Ca2H3PO6 (P-62m) (+3.6% uniaxial strain along [0001]) was studied in DFT (LDA), where its mean electron mass equals 0.48 electron masses.

Ba$_3$SrNb$_2$O$_9$ (P-3m1) (ε = +2% along [0001], all other strain components zero) was studied in PET-MAD-S 1.6 (machine-learned potential), where its energy relative to the unstrained cell equals 1.756 meV/atom and its uniaxial stress, positive in tension equals 1.787 GPa.

Within WC, bismuth scandate (R-3c) is found to have an energy of formation of -2.45 eV per atom.

Within DFT-PBEsol, LaFe2BiO6 (R32) is found to have a density of states within about 0.2 eV of the Fermi level of 0.553 states/eV per atom, a spin polarisation near the Fermi level of -64.91 % and a largest spin moment on one atom of 2.659 μB.

Within DFT-r2SCAN, NiNbO4 (P2/c) is found to have a density of 5.809 g/cm³, a mean distance to the nearest neighbour of 1.888 Å, a lattice constant a of 4.524 Å, a lattice constant b of 5.434 Å, a lattice constant c of 5.028 Å and a β of the conventional cell of 94.19 °.

Within TPSS, ordered InTe$_{0.5}$Se$_{0.5}$ (R3m) (remark: doubtful: it includes the strain energy of another functional's geometry) is found to have an energy of formation of -0.38 eV per atom.

SrPbZr$_2$O$_6$ (I-42m) (uniaxially strained by +2% along [100]) was studied in DFT-PBEsol, where its energy relative to the unstrained cell equals 3.008 meV/atom and its uniaxial stress, positive in tension equals 3.690 GPa.

zinc-blende Si$_{0.5}$Ge$_{0.5}$ was studied in DFT-PBEsol, where its bulk modulus equals 83 GPa.

A sheet of BiSBr (-1.5% biaxial strain in its plane) was studied in PET-OMat-S (machine-learned potential) (remark: without LO-TO splitting), where its top optical phonon equals 244 cm⁻¹.

CrFe$_2$Ni (P4mm) was studied in DFT-r2SCAN, where its net moment equals 1.36 μB per atom.

Within DFT-PBE, Tl3ClBr2 (P-6m2) is found to have an energy of formation of -0.96 eV per atom.

Within DFT-PBEsol, scandia (R-3c) (uniaxially strained by -1% along [0001]) is found to have an energy relative to the unstrained cell of 0.750 meV/atom and a uniaxial stress, positive in tension of -1.884 GPa.